DFT results

PBEsol gives lead indium zirconium sulfide (PbIn₂Zr₂S₄) in P3̄m1, No. 164 a net magnetic moment μ of 0.0 μB per atom.

r²SCAN gives RbSO3Br in P-3m1 a mass density of 2.30 g/cm3, a ΔE vs. competing phases of 55 meV per atom and a cohesive energy Ec of 3.73 eV atom⁻¹.

HSE06 predicts that potassium sodium antimonide (KNa₂Sb) in Fm3̄m, No. 225 has a net magnetic moment μ of 0.0 μB per atom.

r2SCAN+rVV10 gives lithium tetrasilicate in R3̄, No. 148 a mass density of 2.18 g/cm3, a ΔE vs. competing phases of 44 meV per atom and a cohesive energy Ec of 6.11 eV atom⁻¹.

r²SCAN gives SrP2 in P21/c a net magnetic moment μ of 0.0 μB per atom.

PBEsol predicts that Sc₂NSe in P6₃/mmc, No. 194 has a phonon-limited resistivity along the most conductive direction at 300 K of 19.71 μΩ-cm, a ratio of the largest to the smallest principal resistivity of 16.89, a phonon-limited electrical resistivity at 77 K from the Ziman formula of 1.78 μΩ-cm, a relative temperature coefficient of the electron-phonon resistivity, d(ln ρ)/dT, at 300 K of 0.44 % per K, a Drude scattering time τ at 300 K of 13.3 fs and an unscreened plasma energy ħω_p calculated with the PBEsol functional of 3.58 eV.

r²SCAN predicts that LaAu₃In₃Sn intermetallic in Pmm2, No. 25 has a formation energy of -0.5 eV atom⁻¹.

r2SCAN with spin-orbit coupling gives lead telluride in P6₃/mmc, No. 194 an E_inv (r2SCAN, negative for inverted bands) of 0.01 eV.

r2SCAN+rVV10 predicts that Pb₃O₄H₂ in P4̄2₁c, No. 114 has a pressure coefficient of the mean refractive index of 73.28 10⁻³ per GPa, a maximum stress-optic coefficient of 32.65 per TPa, a maximum acousto-optical figure of merit n⁶p²/(ρv³) for longitudinal sound waves of 217.3 10⁻¹⁵ s³/kg and a max. Brillouin FOM (n⁷p²/ρv) of 1097.4 10⁻⁹ m² s/kg.

r²SCAN gives sodium aluminum sulfate in C2/m, No. 12 an εs of 7.

full matrix elements in PBEsol, on HSE06's bands gives 2H ε-gallium selenide (carriers: electrons) a μe from full e–ph matrix elements of 490 cm² V⁻¹ s⁻¹.

PBEsol gives RuLaPO in P4/nmm, No. 129 an αK_T (PBEsol, 300 K) of 2.29 MPa/K and an absolute value of the thermal pressure coefficient at 300 K (PBEsol) of 2.29 MPa/K.